First-principles data

At the r²SCAN level, orthorhombic Ca3Nb3Ir6AlZn2 (F222) shows a DOS within ~0.4 eV of E_F of 0.565 states/eV per atom and a formation energy referenced to the I-4m2 phases of CaNbIr2Al and CaNbIr2Zn of -5.739 meV per atom.
At the HSE level, S replacing O (S_O) (4-fold site) in post-perovskite calcium iridate (1-in-18 replacement) shows a DOS within ~0.4 eV of E_F of 0.225 states/eV per atom.
According to r²SCAN, tetragonal ZrCuGe (I4/mmm) has a DOS within ~0.4 eV of E_F of 0.331 states/eV per atom.
At the HISS level, a (100)-oriented surface of orthorhombic Ta2NbWRu2 (Cmmm) (6.7 Å thick layer) shows an E_vac − E_F of 4.81 eV.
According to HSE, the (101) surface of NiCu4 (I4/mmm) (9.9 Å film) has a computed energy gap of 0.00 eV. Measurements on bulk Cu0.8Ni0.2 (alloy) find a band gap of 0 eV (metallic, no gap).
At the HSE level, tetragonal Sr2Cu2SSeF2 (P4mm) shows an a-axis length of 4.016 angstrom, a cell parameter along the c axis of 8.813 angstrom, a D_calc of 5.273 g/cm^3, a nearest-neighbor distance averaged over all atoms of 2.461 angstrom and a mean separation ⟨d⟩ between sulfur and its 4 closest neighbors of 2.418 angstrom.
According to rVV10, a sheet of GeBi2Se4 (R-3m) (2 layers) has an electron affinity of 5.10 eV.
According to GGA-PBEsol, a neutral Ca-site vacancy (V_Ca) in tetragonal CaRuIrSi2 (I-4m2) (25 atoms per supercell, pure elements as reference) has a formation enthalpy of 3.83 eV.
According to r²SCAN, a (010)-oriented surface of monoclinic Ru3Co2Ni2 (Cm) (5.1 Å thick layer) has a magnetic moment of 0.89 μ_B/atom.
According to DFT-LDA, Hg replacing In (Hg_In) (site 3 of 3) in orthorhombic In5Ga2Sb7 (F222) (1-in-15 replacement) has a DOS within ~0.4 eV of E_F of 0.431 states/eV per atom.
According to HSE, a (11-20)-oriented surface of rhombohedral Ru2PtAg (R3m) (6.8 Å thick layer) (remark: doubtful: it includes the strain energy of another functional's geometry) has a surface energy σ of 2.19 J/m2.
According to r²SCAN+SOC, Cd substituting for Al (14-fold site) in ScTiNi4Al2 (P4/mmm) (1 in 8) (remark: doubtful: it includes the strain energy of another functional's geometry) has a ΔE_sub of 1.20 eV.
According to GGA-PBEsol, the (100) surface of Ag3Te (I4/mmm) (6.4 Å film) has a computed energy gap of 0.00 eV.
According to HSE, a (010)-oriented surface of monoclinic TiCo2NiSi2 (P2_1/m) (5.4 Å thick layer) (remark: doubtful: it includes the strain energy of another functional's geometry) has a surface energy σ of 2.61 J/m2.
At the HSE level, rhombohedral MnNiSe3 (R-3) (remark: not the ground state; doubtful) shows a magnetic moment of 0.43 μ_B/atom.
At the r²SCAN level, Mn replacing Ti (Mn_Ti) (site 1 of 2) in monoclinic La2Ti2SiO9 (C2/m) (1-in-4 replacement) shows a net spin magnetization integrated over the cell of 3 Bohr magnetons and a maximum local spin moment of 2.591 Bohr magnetons.